DFT results

diamond cubic Si, substitutional Zn dopant complexed with a substitutional B dopant (Zn_Si–B_Si), charge 0, spin 1/2, about Cs symmetry, nucleus: Si with 4 Si at 2.36 to 2.37 Å, 3.81 Å from the atom with the most spin, mean of 2 alike, the lower in isotropic coupling's size of 2 such | DD-PBE0 on HSE06 geometries (remark: the ground state is unsure; probably depends on the cell's size) | net spin on the atom (in its Voronoi cell) 0.018 electrons
4H-SiC, Zn substitutional on Si (Zn_Si), 4H polytype, charge +1, spin 3/2, on the hexagonal site of Si, about C3v symmetry, nucleus: Si with 4 C at 1.87 to 1.88 Å, 1.87 Å from the atom with the most spin, mean of 3 alike | r²SCAN on HSE06 geometries | net spin on the atom (in its Voronoi cell) 0.005 electrons
HfO2 [Pca21], interstitial O, charge +1, spin 1/2, about C1 symmetry, nucleus: Hf with 8 O at 2.04 to 2.30 Å, 2.19 Å from the atom with the most spin | PBEsol on HSE06 geometries (remark: this charge is never the stable one; the electron may be partly the host's own) | net spin on the atom (in its Voronoi cell) -0.005 electrons
low quartz (SiO2), N substitutional on O complexed with a N substitutional on O (N_O–N_O), charge +1, spin 1/2, about C1 symmetry, nucleus: Si with 3 O at 1.59 to 1.62 Å and 1 N at 1.87 Å, 1.87 Å from the atom with the most spin | HSE06 | net spin on the atom (in its Voronoi cell) 0.007 electrons | net s spin on the atom (in its PAW sphere) -0.001 electrons | net p spin on the atom (in its PAW sphere) -0.001 electrons | net d spin on the atom (in its PAW sphere) 0.003 electrons